Relaxed structures from a DFT study of Pd on Ga's site in GaP (F-43m)

They can include metastable forms, forms that only their symmetry keeps from distorting, and reference structures, such as a clean host or a free molecule. Many lattices were held, and may come from another functional. Learned potentials proposed many of the starting structures, and made any amorphous part.

A supercell with the defect (107 Ga, 108 P and 1 Pd atoms, net moment 3 μB), relaxed in HSE06:
216
Lattice="0 0 16.3558 0 16.3559 0 -16.3559 0 0" pbc="T T T"
Ga -10.906 0 0
Ga -5.451 0 0.001
Ga -8.178 2.726 0
Ga -2.721 2.72 0.002
Ga -5.451 5.451 0.001
Ga 0 5.451 0
Ga -13.63 8.178 0
Ga -8.177 8.177 -0.001
Ga -2.726 8.178 0
Ga -10.904 10.904 0
Ga 0 10.905 0
Ga -13.634 13.634 -0.001
Ga -8.178 13.63 0
Pd -16.351 16.351 0.005
P -14.992 1.368 1.362
P -9.541 1.363 1.363
P -4.088 1.363 1.363
P -12.266 4.09 1.364
P -6.815 4.089 1.363
P -1.363 4.089 1.362
P -14.993 6.815 1.362
P -9.541 6.815 1.363
P -4.089 6.815 1.363
P -12.268 9.542 1.363
P -6.815 9.541 1.363
P -1.363 9.541 1.363
P -14.995 12.269 1.362
P -9.542 12.268 1.363
P -4.09 12.266 1.364
P -12.269 14.994 1.362
P -6.815 14.993 1.363
P -1.364 14.995 1.362
Ga -13.633 0 2.721
Ga -8.178 0 2.726
Ga -2.725 0.002 2.722
Ga -10.905 2.726 2.726
Ga -5.451 2.726 2.726
Ga -0.002 2.723 2.725
Ga -13.63 5.453 2.725
Ga -8.178 5.452 2.726
Ga -2.726 5.451 2.726
Ga -10.905 8.179 2.726
Ga -5.452 8.178 2.726
Ga 0 8.178 2.726
Ga -13.631 10.906 2.725
Ga -8.179 10.905 2.726
Ga -2.725 10.904 2.726
Ga -10.906 13.631 2.725
Ga -5.452 13.631 2.726
Ga -0.002 13.635 2.722
P -12.267 1.364 4.089
P -6.815 1.363 4.089
P -1.363 1.362 4.088
P -14.991 4.09 4.09
P -9.541 4.089 4.089
P -4.089 4.089 4.089
P -12.267 6.815 4.089
P -6.815 6.815 4.089
P -1.363 6.815 4.089
P -14.993 9.542 4.088
P -9.541 9.541 4.089
P -4.089 9.541 4.089
P -12.268 12.268 4.088
P -6.815 12.267 4.089
P -1.364 12.266 4.09
P -14.994 14.994 4.087
P -9.542 14.993 4.088
P -4.09 14.992 4.09
Ga -13.631 13.631 5.45
Ga -10.904 0 5.452
Ga -5.452 0.002 5.453
Ga 0 0 5.451
Ga -13.63 2.725 5.451
Ga -8.178 2.726 5.452
Ga -2.726 2.726 5.451
Ga -10.904 5.452 5.452
Ga -5.452 5.451 5.452
Ga -0.002 5.452 5.453
Ga -13.63 8.179 5.451
Ga -8.178 8.178 5.452
Ga -2.726 8.178 5.452
Ga -10.905 10.905 5.451
Ga -5.452 10.904 5.452
Ga 0.001 10.904 5.452
Ga -8.179 13.63 5.451
Ga -2.726 13.63 5.452
P -14.993 1.363 6.815
P -9.541 1.363 6.815
P -4.089 1.363 6.815
P -12.267 4.089 6.815
P -6.815 4.089 6.815
P -1.363 4.089 6.815
P -14.992 6.815 6.815
P -9.541 6.815 6.815
P -4.089 6.815 6.815
P -12.267 9.541 6.815
P -6.815 9.541 6.815
P -1.363 9.54 6.815
P -14.993 12.268 6.814
P -9.541 12.267 6.815
P -4.089 12.267 6.815
P -12.268 14.993 6.814
P -6.815 14.992 6.815
P -1.363 14.993 6.815
Ga -13.63 0 8.177
Ga -8.177 0.001 8.179
Ga -2.725 0 8.178
Ga -10.904 2.726 8.178
Ga -5.452 2.726 8.178
Ga 0 2.726 8.178
Ga -13.63 5.452 8.178
Ga -8.178 5.452 8.178
Ga -2.726 5.451 8.178
Ga -10.904 8.178 8.178
Ga -5.452 8.178 8.178
Ga -0.001 8.177 8.178
Ga -13.63 10.905 8.177
Ga -8.178 10.904 8.178
Ga -2.726 10.904 8.178
Ga -10.905 13.63 8.177
Ga -5.452 13.63 8.179
Ga 0 13.63 8.178
P -12.267 1.363 9.54
P -6.814 1.363 9.542
P -1.363 1.363 9.541
P -14.993 4.089 9.541
P -9.54 4.089 9.541
P -4.088 4.088 9.542
P -12.267 6.815 9.541
P -6.815 6.815 9.541
P -1.363 6.814 9.541
P -14.993 9.541 9.54
P -9.541 9.541 9.541
P -4.089 9.54 9.541
P -12.267 12.267 9.54
P -6.815 12.267 9.541
P -1.363 12.267 9.54
P -14.993 14.993 9.54
P -9.541 14.993 9.54
P -4.089 14.993 9.541
Ga -10.903 0.002 10.903
Ga -5.451 -0.001 10.905
Ga 0 0 10.905
Ga -13.63 2.726 10.904
Ga -8.177 2.726 10.904
Ga -2.725 2.725 10.905
Ga -10.904 5.451 10.904
Ga -5.451 5.451 10.904
Ga 0.001 5.451 10.905
Ga -13.63 8.177 10.904
Ga -8.178 8.178 10.904
Ga -2.726 8.177 10.904
Ga -10.904 10.904 10.904
Ga -5.452 10.904 10.904
Ga -0.002 10.903 10.903
Ga -13.63 13.63 10.903
Ga -8.177 13.63 10.904
Ga -2.726 13.63 10.905
P -14.994 1.363 12.267
P -9.54 1.363 12.267
P -4.087 1.363 12.269
P -12.267 4.089 12.267
P -6.814 4.088 12.268
P -1.363 4.088 12.269
P -14.993 6.815 12.267
P -9.54 6.815 12.267
P -4.088 6.814 12.267
P -12.267 9.541 12.267
P -6.815 9.54 12.267
P -1.363 9.541 12.267
P -14.991 12.266 12.266
P -9.541 12.267 12.267
P -4.089 12.267 12.267
P -12.266 14.992 12.266
P -6.815 14.993 12.267
P -1.363 14.993 12.267
Ga -13.634 0.002 13.632
Ga -8.178 0 13.63
Ga -2.72 -0.001 13.636
Ga -16.354 2.721 13.635
Ga -10.905 2.726 13.63
Ga -5.45 2.725 13.631
Ga -13.63 5.452 13.63
Ga -8.177 5.452 13.63
Ga -2.725 5.451 13.631
Ga -10.904 8.178 13.63
Ga -5.451 8.177 13.63
Ga 0 8.178 13.63
Ga -13.63 10.904 13.63
Ga -8.178 10.904 13.63
Ga -2.726 10.905 13.63
Ga -10.904 13.63 13.63
Ga -5.451 13.63 13.63
Ga -0.003 13.631 13.632
P -12.268 1.363 14.993
P -6.815 1.363 14.993
P -1.355 1.355 15.001
P -14.992 4.089 14.992
P -9.541 4.089 14.993
P -4.087 4.087 14.993
P -12.267 6.815 14.992
P -6.814 6.814 14.993
P -1.363 6.815 14.993
P -14.993 9.541 14.993
P -9.541 9.541 14.993
P -4.089 9.541 14.993
P -12.266 12.267 14.992
P -6.815 12.267 14.993
P -1.363 12.267 14.993
P -14.994 14.993 14.99
P -9.541 14.993 14.993
P -4.088 14.994 14.994
Ga -13.632 2.725 16.353
Ga -10.903 5.453 16.354
Ga -5.452 10.904 16.354
Ga -2.723 13.633 16.354

A supercell with the defect (107 Ga, 108 P and 1 Pd atoms, net moment 1 μB), relaxed in HSE06:
216
Lattice="0 0 16.3558 0 16.3559 0 -16.3559 0 0" pbc="T T T"
Ga -5.462 0.006 0.002
Ga -8.18 2.728 0.002
Ga -2.83 2.831 0.012
Ga -5.487 5.487 0.008
Ga -0.006 5.462 0.003
Ga -13.627 8.175 0.003
Ga -8.178 8.179 0.004
Ga -2.728 8.18 0.002
Ga -16.349 10.892 0.004
Ga -10.87 10.87 0.011
Ga -13.522 13.523 0.03
Ga -8.175 13.627 0.003
Ga -10.892 16.349 0.004
P -15.023 1.318 1.241
P -1.318 15.022 1.239
P -9.537 1.362 1.367
P -4.112 1.384 1.361
P -12.266 4.089 1.365
P -6.823 4.095 1.368
P -1.383 4.112 1.361
P -14.994 6.818 1.367
P -9.542 6.813 1.366
P -4.095 6.823 1.368
P -12.26 9.531 1.369
P -6.812 9.543 1.366
P -1.362 9.537 1.367
P -14.971 12.236 1.369
P -9.531 12.26 1.369
P -4.089 12.267 1.364
P -12.237 14.971 1.369
P -6.818 14.994 1.366
Ga -2.692 0.008 2.647
Ga -0.006 2.693 2.649
Ga -8.177 0 2.733
Ga -10.907 2.721 2.725
Ga -5.467 2.731 2.738
Ga -13.634 5.448 2.724
Ga -8.184 5.451 2.733
Ga -2.731 5.467 2.738
Ga -10.903 8.17 2.734
Ga -5.45 8.184 2.733
Ga 0.001 8.177 2.733
Ga -13.622 10.884 2.743
Ga -8.17 10.904 2.734
Ga -2.721 10.908 2.725
Ga -10.884 13.622 2.743
Ga -5.448 13.634 2.724
Ga -16.348 13.655 2.657
Ga -13.654 16.35 2.657
P -12.289 1.351 4.058
P -6.82 1.363 4.099
P -1.356 1.357 4.053
P -15.004 4.061 4.053
P -9.547 4.085 4.093
P -4.091 4.091 4.091
P -12.271 6.808 4.094
P -6.816 6.816 4.091
P -1.363 6.82 4.099
P -14.992 9.533 4.102
P -9.539 9.54 4.092
P -4.084 9.548 4.093
P -12.263 12.263 4.094
P -6.808 12.271 4.093
P -1.35 12.29 4.057
P -14.995 14.996 4.055
P -9.533 14.992 4.102
P -4.06 15.005 4.051
Ga -10.92 -0.001 5.44
Ga -5.432 0.002 5.437
Ga -13.64 2.714 5.433
Ga -2.718 2.718 5.433
Ga -0.002 5.432 5.437
Ga 0.001 10.921 5.44
Ga -13.637 13.637 5.436
Ga -2.714 13.64 5.433
Ga -16.354 16.354 5.428
Ga -8.186 2.724 5.461
Ga -10.91 5.445 5.457
Ga -5.453 5.453 5.455
Ga -13.631 8.168 5.463
Ga -8.177 8.178 5.455
Ga -2.723 8.187 5.461
Ga -10.902 10.902 5.457
Ga -5.445 10.91 5.457
Ga -8.168 13.632 5.462
P -14.998 1.357 6.807
P -9.557 1.358 6.814
P -4.077 1.361 6.81
P -12.28 4.076 6.808
P -6.816 4.088 6.817
P -1.361 4.077 6.81
P -14.997 6.798 6.814
P -9.544 6.812 6.814
P -4.088 6.816 6.817
P -12.268 9.539 6.819
P -6.812 9.544 6.814
P -1.358 9.557 6.814
P -14.994 12.278 6.811
P -9.539 12.268 6.819
P -4.075 12.28 6.808
P -12.277 14.994 6.811
P -6.797 14.997 6.814
P -1.357 14.999 6.807
Ga -13.639 -0.001 8.181
Ga -8.179 0.001 8.172
Ga -2.716 0.001 8.181
Ga -10.92 2.718 8.182
Ga -5.447 2.723 8.172
Ga -0.001 2.716 8.181
Ga -13.637 5.435 8.183
Ga -2.723 5.447 8.172
Ga -8.181 5.451 8.178
Ga -10.905 8.174 8.179
Ga -5.45 8.181 8.178
Ga -0.001 8.179 8.172
Ga -13.633 10.91 8.174
Ga -8.174 10.905 8.179
Ga -2.718 10.921 8.182
Ga -10.91 13.633 8.174
Ga -5.434 13.638 8.183
Ga 0.001 13.639 8.181
P -6.812 1.362 9.536
P -9.55 4.085 9.535
P -4.087 4.087 9.54
P -12.271 6.807 9.535
P -6.816 6.816 9.537
P -1.362 6.812 9.536
P -14.994 9.547 9.54
P -9.54 9.54 9.538
P -4.085 9.55 9.535
P -12.27 12.271 9.543
P -6.806 12.271 9.535
P -9.547 14.994 9.54
P -12.284 1.359 9.555
P -1.358 1.358 9.556
P -14.998 4.072 9.555
P -1.359 12.284 9.555
P -14.998 14.998 9.556
P -4.072 14.998 9.555
Ga -5.446 0.005 10.908
Ga 0 0 10.937
Ga -13.649 2.707 10.94
Ga -8.182 2.725 10.894
Ga -2.727 2.727 10.912
Ga -10.911 5.446 10.902
Ga -0.005 5.446 10.908
Ga -5.453 5.453 10.898
Ga -13.632 8.174 10.895
Ga -8.178 8.178 10.902
Ga -2.725 8.182 10.893
Ga -16.353 10.915 10.913
Ga -10.904 10.904 10.899
Ga -5.446 10.911 10.901
Ga -13.632 13.632 10.914
Ga -8.174 13.632 10.895
Ga -2.707 13.649 10.94
Ga -10.915 16.353 10.913
P -15.011 1.349 12.331
P -9.541 1.361 12.262
P -4.089 1.37 12.28
P -12.271 4.085 12.272
P -6.825 4.093 12.256
P -1.37 4.088 12.28
P -14.995 6.815 12.261
P -9.545 6.812 12.26
P -4.092 6.825 12.256
P -12.265 9.533 12.257
P -6.812 9.545 12.26
P -1.361 9.54 12.261
P -14.987 12.276 12.289
P -9.533 12.265 12.257
P -4.085 12.271 12.271
P -12.277 14.987 12.29
P -6.815 14.995 12.261
P -1.349 15.011 12.331
Ga -8.177 0 13.626
Ga -10.899 2.724 13.627
Ga -5.466 2.736 13.625
Ga -13.633 5.456 13.627
Ga -8.183 5.453 13.626
Ga -2.736 5.467 13.625
Ga -10.904 8.174 13.627
Ga -5.453 8.183 13.626
Ga 0 8.177 13.626
Ga -13.622 10.89 13.628
Ga -8.174 10.904 13.627
Ga -2.725 10.899 13.626
Ga -10.89 13.622 13.629
Ga -5.456 13.633 13.627
Ga -2.725 0.034 13.688
Ga -0.033 2.724 13.688
Ga -16.333 13.64 13.698
Ga -13.642 16.333 13.699
P -12.25 1.363 15
P -6.821 1.367 14.99
P -14.995 4.103 14.997
P -9.541 4.089 14.992
P -4.154 4.154 14.976
P -12.267 6.814 14.992
P -6.831 6.831 14.985
P -1.367 6.821 14.99
P -14.989 9.534 14.991
P -9.527 9.526 14.986
P -4.089 9.541 14.992
P -12.205 12.206 14.979
P -1.363 12.249 14.999
P -6.814 12.267 14.992
P -9.534 14.989 14.991
P -4.103 14.995 14.996
P -1.469 1.467 15.102
P -14.892 14.89 15.131
Pd -0.003 16.354 16.135
Ga -13.623 2.734 16.338
Ga -2.734 13.622 16.336
Ga -10.904 5.451 16.352
Ga -5.451 10.904 16.352
